Computed values

At the ωB97M(2)//PBE0-D3(BJ) level, the gas-phase reaction Sc(hfac)3 → Sc(hfac)2 + hfac (hfac: hexafluoroacetylacetonato) (remark: not checked against measurements; the functionals disagree widely) shows a ΔH_diss(298 K) of the bond of 480.8 kJ mol⁻¹.
According to PBE0-D3(BJ)//ωB97X-D3(BJ), the gas-phase dissociative ionization e⁻ + InMeF(dmp) → InMe(dmp) + F⁺ + 2 e⁻ (dmp: 3-dimethylaminopropyl) (remark: not checked against measurements) has a thermodynamic threshold energy at 0 K of 22.73 eV.
According to DD-r2SCAN, Cu on Ga's site in wurtzite GaN (P63mc) (net spin 1 μB at charge -1 and 0 μB at charge -2) (remark: such values missed their lab check) has a PL FWHM (0 K, hole capture, initial charge -2) of 0.43 eV.
According to DD-PBE0, interstitial fluorine in amorphous indium zinc oxide (In:Zn = 1:5) (at a site where it rests at charge -1 as a fluoride ion, with F bonded to Zn at 2.06 Å, Zn at 2.07 Å, Zn at 2.08 Å, Fermi level at the conduction band minimum, against ½F2) (remark: a learned potential made the glass; not checked against measurements; one site in one model) has an energy required to form the defect in charge state -1 of -3.63 eV.
According to binary-encounter-Bethe (BEB) theory on Hartree-Fock orbitals with an ωB97M-V threshold, gaseous RhCl(PF3) (name: chloro(trifluorophosphine)rhodium) (remark: not checked against measurements; Hartree-Fock's electronic state may differ from DFT's; a ground state's spin is unsure) has a total ionization cross section at an incident electron energy of 70 eV of 12.6 Å², a total ionization cross section at an incident electron energy of 100 eV of 12.8 Å², a total ionization cross section at an incident electron energy of 200 eV of 10.9 Å², a total ionization cross section at an incident electron energy of 500 eV of 6.86 Å² and a total ionization cross section at an incident electron energy of 1000 eV of 4.28 Å².
According to r2SCAN+rVV10, Clᵢ in AlSb (F4̄3m) has a chlorine Bader net charge at a total defect charge of +1 of -0.83 e and a chlorine Bader net charge at a total defect charge of -1 of -1.02 e.
According to r2SCAN-D4//ωB97X-D3(BJ), the gas-phase DEA channel YH₂(OH) + e⁻ → YH₂⁻ + OH (remark: not checked against measurements) has a thermodynamic threshold energy at 0 K of 4.58 eV.
According to r2SCAN, a Zn atom (bonded to 4 O; 2.90 Å from the defect) at interstitial H (charge -1; as a hydroxyl; nearest metals Ga at 2.5 Å, Ga at 2.6 Å, Zn at 2.6 Å, Ga at 2.8 Å and Zn at 2.9 Å) in amorphous InGaZnO₄ generated with a cooling rate of 270 K/ps (remark: not checked against measurements; a learned potential made the glass; it may ionize in a larger cell; metals trap two of the electrons, and in HSE06 such forms are almost never as stable as charge +1; without the cell's charged background, about 0.2 eV higher per unit of positive charge; with the core hole its sign may differ) has an initial-state ΔBE(Zn 1s) vs. the Zn mean in the defect-free film of 0.11 eV and an initial-state zinc 1s core-electron binding energy minus that of the same atom without the defect of 0.18 eV.
At the HSE06 level, Mo on Se's site beside a vacancy of Se across the layer in free-standing monolayer 2H-MoSe2 (remark: such sites, shapes and spins missed their lab check) shows a N_↑ − N_↓ (q = 0) of 0.0 μB.
At the r2SCAN level, the V_Al–H complex in TiAlN₂ (I4₁/amd) (H next to 1 N, one Ti atom moved from its own site to a site of Al) (remark: not checked against measurements; the lone vacancy reconstructs, with one Ti atom moved from its own site to a site of Al) shows an interstitial H–vacancy binding energy without zero-point correction (positive = attractive) of 2.15 eV and an interstitial H–vacancy binding energy including zero-point energy (positive = attractive) of 2.13 eV.
At the RPBE//rev-vdW-DF2 level, Co(EtCp)2 adsorbed on Al/Co-terminated CoAl(110) (remark: the same calculation in rev-vdW-DF2 missed its lab check) shows an adsorption energy ΔE_ads (exothermic negative) of 0.12 eV and an energy of formation from Co(s), CH₄(g) and H₂(g) of 16.68 eV.
According to r2SCAN+rVV10, free-standing pristine monolayer 1H-MoS2, at 2% biaxial tension has a highest occupied level relative to vacuum of -6.02 eV and an E_LUMO vs. vacuum of -4.72 eV.
At the PBEsol on rescaled r2SCAN geometries level, an unsupported 1.75-nm-thick nanosheet with (0001) faces, made of MoP (P6̄m2) (11 atomic layers, both faces Mo-terminated, with 5.5 F atoms/nm² adsorbed in an ordered layer on the top face, 300 K, current along [11-20]) (remark: not checked against measurements) shows a Sharvin conductance per unit width with E_F shifted by -0.2 eV of 13.7 G₀/nm, a Sharvin conductance per unit width with E_F shifted by -0.1 eV of 12.0 G₀/nm, a Sharvin conductance per unit width with E_F shifted by +0.1 eV of 12.8 G₀/nm and a Sharvin conductance per unit width with E_F shifted by +0.2 eV of 12.6 G₀/nm.
At the transition-state theory on ωB97M-V//PBE0-D3(BJ) level, the gas-phase reaction SiHMe3 + HF → SiHMe2F + CH4 (remark: not checked against measurements; the barrier from the reactants' complex may be much higher) shows a base-10 logarithm of the per-molecule reaction rate in s⁻¹ at 200 °C and p(co-reactant) = 100 Pa of -13.1, a base-10 logarithm of the per-molecule reaction rate in s⁻¹ at 300 °C and p(co-reactant) = 100 Pa of -10.3 and a base-10 logarithm of the per-molecule reaction rate in s⁻¹ at 400 °C and p(co-reactant) = 100 Pa of -8.3.
According to HSE06, interstitial C in a stack of amorphous HfO₂ between TiN(001) electrodes with 5.2 extra O per nm² (in the electrode's outer plane at interface 1, 8.6×10¹³ per cm²) (remark: one site in one model; includes another atom's leaving its site) has a Bader charge of the C atom of -0.50 e.
According to transition-state theory on HSE06-D3(BJ)//r2SCAN+rVV10, tricarbonyl(trimethylenemethane)ruthenium adsorbed on a full inhibitor layer of butanoic acid (bound by nPrCOOH + OH* → C4H7O2* + H2O; 3.4 per nm²), less one molecule per cell, on amorphous SiO2 with 4.1 OH per nm² (1.45 nm² cell) (remark: not checked against measurements; one patch of a glass that a learned potential made; the slab has a lower form; with estimated vibrations) has an Arrhenius activation energy for molecular desorption (250 °C) of 0.51 eV, a base-10 logarithm of the rate constant for desorption of the intact molecule in s⁻¹ at 150 °C of 11.5 and a base-10 logarithm of the rate constant for desorption of the intact molecule in s⁻¹ at 250 °C of 12.7.